Within MACE-MPA-0 (machine-learned potential), tetragonal CeRuAsO(100) in P4/nmm, tetragonal (thickness t = 8.1 Å) is found to have a surface formation energy of 1.33 J m-2.
Cu2Ga4S6IBr in P1 was studied in GGA-PBEsol (remark: doubtful: it relaxed to a cell whose proportions differ from the given one's by over 8%), where its cell volume per atom equals 21.8 Å³/atom.